First-principles data

Q: What does r2SCAN+U with the gap of HSE06, with independent particles give for monoclinic Ti3Ta2V4WO20 (Cm, No. 8)?
A: The film's extinction coefficient k at 193 nm is 1.10 and the film's refractive index n at 193 nm is 2.43.

Q: What does r2SCAN with the gap of HSE06, with independent particles give for trigonal Nd2Cd6S9 (P-31m, No. 162)?
A: The film's extinction coefficient k at 193 nm is 1.26 and the film's refractive index n at 193 nm is 2.37.

Q: What does r2SCAN+U with the gap of HSE06, with independent particles give for TiVSiO6 (P42nm)?
A: The film's extinction coefficient k at 193 nm is 1.12 and the film's refractive index n at 193 nm is 2.03.

Q: What does r2SCAN with the gap of HSE06, with independent particles give for Na2YScSeS3 (R3m)?
A: The film's extinction coefficient k at 193 nm is 1.17 and the film's refractive index n at 193 nm is 2.17.

Q: What does r2SCAN+U with the gap of HSE06, with independent particles give for CuNb2O6 (Pbcn)?
A: The film's extinction coefficient k at 193 nm is 1.38 and the film's refractive index n at 193 nm is 2.73.

Q: What does r2SCAN with the gap of HSE06, with independent particles give for LiMg5Sn5VN12 (Pc)?
A: The film's extinction coefficient k at 193 nm is 1.29 and the film's refractive index n at 193 nm is 2.34.

Task: estimate the r2SCAN with the gap of HSE06, with independent particles result for MgPdF6 (P312).
Answer: film's extinction coefficient k at 193 nm 0.57 and film's refractive index n at 193 nm 2.32

Task: estimate the r2SCAN+U with the gap of HSE06, with independent particles result for cubic Cu3WO6 (Ia-3, No. 206).
Answer: film's extinction coefficient k at 193 nm 1.25 and film's refractive index n at 193 nm 1.60

Q: What does r2SCAN+rVV10 with the gap of HSE06, with independent particles give for ZnIn2SnN4 (I-4)?
A: The film's extinction coefficient k at 193 nm is 1.04 and the film's refractive index n at 193 nm is 2.49.

Task: estimate the r2SCAN+rVV10 with the gap of HSE06, with independent particles result for SbAsO3 (P21/c).
Answer: film's extinction coefficient k at 193 nm 1.17 and film's refractive index n at 193 nm 2.26

Task: estimate the r2SCAN with the gap of HSE06, with independent particles result for Pd6O3BrCl5 (I-4m2).
Answer: film's extinction coefficient k at 193 nm 1.18 and film's refractive index n at 193 nm 2.18

Q: What does r2SCAN with the gap of HSE06, with independent particles give for orthorhombic CsCaInS3 (Cmcm, No. 63)?
A: The film's extinction coefficient k at 193 nm is 1.38 and the film's refractive index n at 193 nm is 2.45.

Task: estimate the r2SCAN, with independent particles result for orthorhombic Hf2TiPt3Zn3 (Cmcm, No. 63).
Answer: film's extinction coefficient k at 193 nm 2.28, film's refractive index n at 193 nm 1.84 and thickness for an optical density of 3 at 193 nm 47 nm

Task: estimate the r2SCAN, with independent particles result for cubic Hf2GeN4 (Fd-3m, No. 227).
Answer: film's extinction coefficient k at 193 nm 0.97 and film's refractive index n at 193 nm 2.22

Task: estimate the r2SCAN with the gap of HSE06, with independent particles result for rhombohedral Li2SnSe2Cl2 (R-3m, No. 166).
Answer: film's extinction coefficient k at 193 nm 1.28 and film's refractive index n at 193 nm 2.03

Task: estimate the r2SCAN with the gap of HSE06, with independent particles result for spinel CaY2S4.
Answer: film's extinction coefficient k at 193 nm 1.49 and film's refractive index n at 193 nm 2.41